Simulation summary

* MgZn2O3 (Cmc21, orthorhombic), +1.5% biaxial strain in the (001) plane: DFT (PBE) longest distance from Mg to its first shell of neighbours 2.004 Å, strain normal to the (001) plane -1.483 %
* orthorhombic MgSiN2 (Pna21), +1% biaxial strain in the (010) plane: DFT (PBEsol) longest distance from Mg to its first shell of neighbours 2.134 Å, strain normal to the (010) plane -0.840 %
* Mg6Zn2Te7Se (Imm2, orthorhombic), -2.25% biaxial strain in the (001) plane: DFT (PBEsol) longest distance from Mg to its first shell of neighbours 3.070 Å, strain normal to the (001) plane 3.080 %
* MgCdZn4O6 (P2/m, monoclinic), -1.6% biaxial strain in the (001) plane: DFT (r2SCAN) longest distance from Mg to its first shell of neighbours 2.179 Å
* MgZr2O5 (Cmcm, orthorhombic), -0.75% biaxial strain in the (001) plane: DFT (PBEsol) longest distance from Mg to its first shell of neighbours 2.253 Å, strain normal to the (001) plane 0.554 %
* magnesium metasilicate (MgSiO3) (Cm, monoclinic), -1.5% biaxial strain in the (100) plane: DFT (PBEsol) longest distance from Mg to its first shell of neighbours 2.273 Å, strain normal to the (100) plane 4.662 %
* MgZnF4 (Cmmm, orthorhombic), +0.8% uniaxial strain along [010]: DFT-LDA longest distance from Mg to its first shell of neighbours 1.972 Å, mean transverse strain -0.161 %